Simulation summary

rutile SnO2, gap: HSE06, wavelength: 589, thickness: 500 / r²SCAN with independent particles and HSE06's gap, at long wavelengths / index of refraction n(λ → ∞) at the independent-particle level: 1.94 / independent-particle birefringence Δn in the long-wavelength limit: 0.079; vs experiment: refractive index = 1.9968 (cassiterite, at 589 nm, anisotropic crystal), size of the birefringence = 0.097 (cassiterite (rutile), at 589 nm)
TiS2 (P-3m1), gap: HSE06, wavelength: 589, thickness: 500 / r²SCAN with independent particles and HSE06's gap, at long wavelengths / index of refraction n(λ → ∞) at the independent-particle level: 2.60 / independent-particle birefringence Δn in the long-wavelength limit: 0.893
Na3TlF6 (R3), gap: HSE06, wavelength: 589, thickness: 500 / r²SCAN with independent particles and HSE06's gap, at long wavelengths / index of refraction n(λ → ∞) at the independent-particle level: 1.45 / independent-particle birefringence Δn in the long-wavelength limit: 0.006
K2Pd3Te4 (R-3m), gap: HSE06, wavelength: 589, thickness: 500 / r²SCAN+rVV10 with independent particles and HSE06's gap, at long wavelengths / index of refraction n(λ → ∞) at the independent-particle level: 3.05 / independent-particle birefringence Δn in the long-wavelength limit: 0.453
NbOCl2 (C2), gap: HSE06, wavelength: 468, thickness: 500 / r²SCAN+rVV10 with independent particles and HSE06's gap, at long wavelengths / index of refraction n(λ → ∞) at the independent-particle level: 2.27 / independent-particle birefringence Δn in the long-wavelength limit: 0.483
Sr(HF)2(HF2)F (P1), gap: G0W0, wavelength: 150, thickness: 500 / r²SCAN with independent particles and G0W0's gap, at long wavelengths / index of refraction n(λ → ∞) at the independent-particle level: 1.33 / independent-particle birefringence Δn in the long-wavelength limit: 0.046
Na2SnI4 (Fmmm), gap: HSE06, wavelength: 589, thickness: 500 / r²SCAN with independent particles and HSE06's gap, at long wavelengths / index of refraction n(λ → ∞) at the independent-particle level: 2.23 / independent-particle birefringence Δn in the long-wavelength limit: 0.136
SbS2 (C2/m), gap: HSE06, wavelength: 589, thickness: 500 / r²SCAN+rVV10 with independent particles and HSE06's gap, at long wavelengths / index of refraction n(λ → ∞) at the independent-particle level: 2.94 / independent-particle birefringence Δn in the long-wavelength limit: 0.598
B3AsSe6 (Pa-3), gap: HSE06, wavelength: 589, thickness: 500 / r²SCAN with independent particles and HSE06's gap, at long wavelengths / index of refraction n(λ → ∞) at the independent-particle level: 2.20 / independent-particle birefringence Δn in the long-wavelength limit: 0.000
Li3PO2S2 (P21/c), gap: G0W0, wavelength: 237, thickness: 500 / r²SCAN+rVV10 with independent particles and G0W0's gap, at long wavelengths / index of refraction n(λ → ∞) at the independent-particle level: 1.83 / independent-particle birefringence Δn in the long-wavelength limit: 0.120
Mg2CdMoO6 (R3), gap: HSE06, wavelength: 589, thickness: 500 / r²SCAN with independent particles and HSE06's gap, at long wavelengths / index of refraction n(λ → ∞) at the independent-particle level: 2.24 / independent-particle birefringence Δn in the long-wavelength limit: 0.022
RaBeCl4 (I41/a), gap: HSE06, wavelength: 589, thickness: 500 / r²SCAN+rVV10 with independent particles and HSE06's gap, at long wavelengths / index of refraction n(λ → ∞) at the independent-particle level: 1.73 / independent-particle birefringence Δn in the long-wavelength limit: 0.007
KTaN2 (I-42d), gap: own, wavelength: 589, thickness: 500 / r²SCAN with independent particles and r²SCAN's gap, at long wavelengths / index of refraction n(λ → ∞) at the independent-particle level: 2.32 / independent-particle birefringence Δn in the long-wavelength limit: 0.024
Na3Li2Ge2S5 (P-1), gap: HSE06, wavelength: 589, thickness: 500 / r²SCAN with independent particles and HSE06's gap, at long wavelengths / index of refraction n(λ → ∞) at the independent-particle level: 2.15 / independent-particle birefringence Δn in the long-wavelength limit: 0.056
HfGeTe2Se (P21/m), gap: G0W0, wavelength: 1064, thickness: 500 / r²SCAN+rVV10 with independent particles and G0W0's gap, at long wavelengths / index of refraction n(λ → ∞) at the independent-particle level: 3.49 / independent-particle birefringence Δn in the long-wavelength limit: 0.511
ZrSn2SeS5 (P3m1), gap: HSE06, wavelength: 589, thickness: 500 / r²SCAN+rVV10 with independent particles and HSE06's gap, at long wavelengths / index of refraction n(λ → ∞) at the independent-particle level: 2.83 / independent-particle birefringence Δn in the long-wavelength limit: 0.273
Ba3YSb2O9 (Immm), gap: G0W0, wavelength: 285, thickness: 500 / r²SCAN with independent particles and G0W0's gap, at long wavelengths / index of refraction n(λ → ∞) at the independent-particle level: 2.02 / independent-particle birefringence Δn in the long-wavelength limit: 0.015
Ba3MoO6 (Fm-3m), gap: HSE06, wavelength: 589, thickness: 500 / r²SCAN with independent particles and HSE06's gap, at long wavelengths / index of refraction n(λ → ∞) at the independent-particle level: 2.11 / independent-particle birefringence Δn in the long-wavelength limit: 0.000
Ca(N3)2 (Ccce), gap: HSE06, wavelength: 546, thickness: 500 / r²SCAN with independent particles and HSE06's gap, at long wavelengths / index of refraction n(λ → ∞) at the independent-particle level: 1.91 / independent-particle birefringence Δn in the long-wavelength limit: 0.919
NbOBr2 (C2/m), gap: HSE06, wavelength: 589, thickness: 500 / r²SCAN with independent particles and HSE06's gap, at long wavelengths / index of refraction n(λ → ∞) at the independent-particle level: 2.39 / independent-particle birefringence Δn in the long-wavelength limit: 0.402
KSb3Te2 (P-3m1), gap: HSE06, wavelength: 589, thickness: 30 / r²SCAN with independent particles and HSE06's gap, at long wavelengths / index of refraction n(λ → ∞) at the independent-particle level: 6.28 / independent-particle birefringence Δn in the long-wavelength limit: 1.878
KBr2Cl (P2/m), gap: HSE06, wavelength: 589, thickness: 500 / r²SCAN+rVV10 with independent particles and HSE06's gap, at long wavelengths / index of refraction n(λ → ∞) at the independent-particle level: 2.03 / independent-particle birefringence Δn in the long-wavelength limit: 1.223
ordered Ba0.5Sr0.5S (R-3m), gap: HSE06, wavelength: 589, thickness: 500 / r²SCAN with independent particles and HSE06's gap, at long wavelengths / index of refraction n(λ → ∞) at the independent-particle level: 2.08 / independent-particle birefringence Δn in the long-wavelength limit: 0.004
KGa3 (I-4m2), gap: HSE06, wavelength: 1550, thickness: 500 / r²SCAN with independent particles and HSE06's gap, at long wavelengths / index of refraction n(λ → ∞) at the independent-particle level: 4.99 / independent-particle birefringence Δn in the long-wavelength limit: 0.588